Calculated properties

crystal & system & functional & remark & ¹⁷O quadrupole coupling constant (C_Q) [MHz] \\
\hline
amorphous InGaZnO4 of low density (5.53 g/cm³) & O atom (bonded to 2 In and 1 Zn at 1.98 to 2.10 Å), defect-free, quenched sample 7 & r2SCAN with semicore states & such values missed their lab check; a learned potential made the glass & 4.80 \\